At the rev-vdW-DF2 level, the Ru(CH2CHCH2)2* + H* → Ru(CH2CHCH2)* + CH3CHCH2* step on the (0001) surface of Ru (remark: this method puts whole depositions too far uphill) shows a reaction energy with each species adsorbed separately of 0.26 eV.
At the RPBE//r2SCAN+rVV10 level, the reaction MoCp2H2 → MoH(C5H5)2* + H* (MoCp2H2 = bis(cyclopentadienyl)dihydridomolybdenum) on bare Mo(110) (1.12 nm² cell) (remark: not checked against measurements; the product isn't quite the equation's) shows a ΔE_r for forming the adsorbed products from the non-interacting reactants of -1.62 eV.